Simulation summary

| Crystal | Case | Method | Remark | Integrated s spin density within the atom's PAW sphere [electrons] | p-electron spin moment of the atom within its PAW sphere [electrons] | Atomic d spin population ρd within the PAW radius [electrons] |
|---|---|---|---|---|---|---|
| a-InGaZnO (In:Ga:Zn = 2:3:1) | In atom (neighbours O at 2.11, 2.13, 2.14, 2.18 and 2.23 Å; nearest metal Ga at 2.95 Å; 4.95 Å from the defect) at an O vacancy with one H 2.3 Å away (charge 0; as H on metal; the missing O was bonded to 2 Ga and 1 Zn; the metals nearest to the vacant site are Ga at 1.6 Å, Zn at 2.6 Å, Ga at 2.9 Å, Zn at 3.4 Å and Ga at 3.4 Å) | DFT (r2SCAN) | a learned potential made the glass; this form is never the stable one in HSE06 | 0.009 | 0.004 | 0.001 |